Calculated properties

[r2SCAN] FO₁₀Rb₂ScSi₄ (P2₁/m): hole effective mass along the b axis = 30 m0, hole effective mass mh* at 13° from the (001) normal = 33 m0, hole effective mass mh* at 13° from [100] = 46 m0